GGA-PBEsol predicts that neutral In on the Ga site (6-fold site) in InGaO₃ [Cm, #8] (30-atom supercell, elemental reference states) has a formation energy of 0.6 eV.
SevenNet-0 (machine-learned potential) predicts that Ga₃AlO₆ [R3, #146] has a V/N of 10 A^3/atom.